DFT results

LAK run on maldonite (BiAu2), Cd_Au, 25% Cd doping finished: average DOS within approximately ±0.4 eV of the Fermi level = 0.336 states/eV per atom
PBEsol run on AlZr2N (P6_3/mmc, #194), Hf_Zr, 25% Hf doping finished: average DOS within approximately ±0.4 eV of the Fermi level = 0.365 states/eV per atom
PBEsol run on Ag2Cu2Al (R3m), Si substituting for Al, 25% Si finished: average DOS within approximately ±0.4 eV of the Fermi level = 0.289 states/eV per atom
PBEsol run on AlTi6SiC4 (P-6m2, #187), B_C (site 1 of 2), 1-in-16 replacement finished: average DOS within approximately ±0.4 eV of the Fermi level = 0.312 states/eV per atom
optB88-vdW run on Hf3CN2 (P6_322, #182), Se_N (site 1 of 2), 8.33% Se doping finished: average DOS within approximately ±0.4 eV of the Fermi level = 0.263 states/eV per atom
PBE run on Sn2PdAu (P-3m1, #164), Ga_Pd, 1-in-9 replacement finished: average DOS within approximately ±0.4 eV of the Fermi level = 0.408 states/eV per atom
PBE run on NbTaC2 (R-3m, #166), Mo_Nb, 1-in-7 replacement finished: average DOS within approximately ±0.4 eV of the Fermi level = 0.340 states/eV per atom
LDA run on WNbTe4 (P-6m2, #187), neutral Nb_i, 24-atom supercell finished: average DOS within approximately ±0.4 eV of the Fermi level = 0.550 states/eV per atom